Crystal & Space group & System & Method & Remark & Magnetic moment [μB/atom] \\
\hline
cubic V4SiSe8(001) slab & F-43m & 5.0 Å slab & GGA-PBEsol & - & 0.16 \\
rhombohedral Co4ZnGa3(11-20) slab & R-3m & 4.0 Å slab & GGA-PBEsol & - & 0.43 \\
tetragonal MnFeGa(110) slab & I4mm & 7.3 Å slab & r²SCAN & - & 2.18 \\
cubic CrRh3 & Pm-3m & - & GGA-PBEsol & - & 0.28 \\
YFeSi & P4/nmm & (100) surface, 6.0 Å film & AM05 & - & 0.38 \\
tetragonal Mn4Co3Ni & P4/mmm & - & r²SCAN+rVV10 & - & 2.14 \\
trigonal Fe2Co3Ge(10-10) slab & P-3m1 & 3.4 Å slab & PBEsol+SOC & - & 1.69 \\
cubic Mn3Pt(311) slab & Pm-3m & 5.4 Å slab & HSEsol & doubtful: the result may owe much to the strain of another method's geometry & 3.21 \\
Ti3Au4 & I4/mmm & - & HSEsol & - & 0.09 \\
Nb2Cu & - & (001) film, about 9 Å thick, with Cr for the outermost Nb & v2-sregTM & - & 0.61 \\
Mn2AlGaGe2 & Imma & - & SOGGA & - & 0.55 \\
tetragonal YMn2Si2(100) slab & I4/mmm & 7.7 Å slab & optB86b-vdW & - & 0.76 \\
monoclinic HfZrVS6 & Cm & - & r²SCAN+D3(BJ)-ATM & - & 0.11 \\
monoclinic K2MoCl4Br2 & C2/m & - & GGA-PBEsol & - & 0.22 \\
hexagonal V2Fe3Si(10-10) slab & P6_3/mmc & 4.0 Å slab & r²SCAN+rVV10 & doubtful & 0.99 \\
orthorhombic UAu2Al2(110) slab & Cmme & 4.3 Å slab & r²SCAN & not the ground state; doubtful: this method may have relaxed the cell to another structure than the given one & 0.63 \\